Simulation summary

PET-OMat-S (machine-learned potential) predicts that Hf2VC3 (P-3m1) has an elastic stiffness constant C44 of 190.0 GPa, a Poisson's ratio ν_H in the Hill approximation of 0.215, a polycrystalline longitudinal elastic wave velocity v_l of 6.649 km s⁻¹, a polycrystalline shear wave velocity of 4.004 km s⁻¹ and a θ_D from elastic constants of 587.4 K.

PET-OMat-S (machine-learned potential) predicts that Ca2Ag (P-62m) has an elastic stiffness constant C44 of 18.47 GPa, a Poisson's ratio ν_H in the Hill approximation of 0.309, a polycrystalline longitudinal elastic wave velocity v_l of 3.644 km s⁻¹, a polycrystalline shear wave velocity of 1.916 km s⁻¹ and a θ_D from elastic constants of 203.0 K.

GGA-PBEsol gives SrInAlS4 (P4/nbm) an elastic stiffness constant C44 of 14.73 GPa, a Poisson's ratio ν_H in the Hill approximation of 0.270, a polycrystalline longitudinal elastic wave velocity v_l of 4.275 km s⁻¹, a polycrystalline shear wave velocity of 2.400 km s⁻¹ and a θ_D from elastic constants of 273.4 K.

MACE-MPA-0 (machine-learned potential) predicts that CoCu3 (P-6m2) has an elastic stiffness constant C44 of 41.47 GPa, a Poisson's ratio ν_H in the Hill approximation of 0.344, a polycrystalline longitudinal elastic wave velocity v_l of 4.876 km s⁻¹, a polycrystalline shear wave velocity of 2.374 km s⁻¹ and a θ_D from elastic constants of 349.8 K.

GGA-PBEsol gives AgCuF6 (R-3) an elastic stiffness constant C44 of 33.44 GPa, a largest on-site spin moment of 0.612 μB, a Poisson's ratio ν_H in the Hill approximation of 0.149, a polycrystalline longitudinal elastic wave velocity v_l of 3.543 km s⁻¹, a polycrystalline shear wave velocity of 2.275 km s⁻¹ and a θ_D from elastic constants of 313.0 K.

GGA-PBEsol predicts that Co6BPb2 (Fm-3m) has an elastic stiffness constant C44 of 92.41 GPa, a largest on-site spin moment of 0.544 μB, a Poisson's ratio ν_H in the Hill approximation of 0.318, a polycrystalline longitudinal elastic wave velocity v_l of 5.028 km s⁻¹, a polycrystalline shear wave velocity of 2.598 km s⁻¹ and a θ_D from elastic constants of 377.3 K.

MACE-MPA-0 (machine-learned potential) predicts that Pt2Pd3Cu (P4/mmm) has an elastic stiffness constant C44 of 85.03 GPa, a Poisson's ratio ν_H in the Hill approximation of 0.351, a polycrystalline longitudinal elastic wave velocity v_l of 4.290 km s⁻¹, a polycrystalline shear wave velocity of 2.054 km s⁻¹ and a θ_D from elastic constants of 279.4 K.

PET-OMat-S (machine-learned potential) predicts that Zr2Co2Sn (P4/mbm) has an elastic stiffness constant C44 of 64.16 GPa, a Poisson's ratio ν_H in the Hill approximation of 0.316, a polycrystalline longitudinal elastic wave velocity v_l of 5.022 km s⁻¹, a polycrystalline shear wave velocity of 2.607 km s⁻¹ and a θ_D from elastic constants of 337.3 K.

PET-OMAD-S (machine-learned potential) gives Ta4Pt (I4/m) an elastic stiffness constant C44 of 82.68 GPa, a Poisson's ratio ν_H in the Hill approximation of 0.359, a polycrystalline longitudinal elastic wave velocity v_l of 4.061 km s⁻¹, a polycrystalline shear wave velocity of 1.905 km s⁻¹ and a θ_D from elastic constants of 248.0 K.

PET-OMat-S (machine-learned potential) gives Sc3Ir2NiSn3 (P-62m) an elastic stiffness constant C44 of 77.52 GPa and a Poisson's ratio ν_H in the Hill approximation of 0.273.

PET-OMAD-S (machine-learned potential) predicts that Sr2CaPt7Al2 (R-3m) has an elastic stiffness constant C44 of 48.83 GPa and a Poisson's ratio ν_H in the Hill approximation of 0.313.

HISS gives SrVAlS4 (P4/nbm) an elastic stiffness constant C44 of 13.68 GPa, a largest on-site spin moment of 1.837 μB, a Poisson's ratio ν_H in the Hill approximation of 0.283, a polycrystalline longitudinal elastic wave velocity v_l of 4.697 km s⁻¹, a polycrystalline shear wave velocity of 2.583 km s⁻¹ and a θ_D from elastic constants of 296.9 K.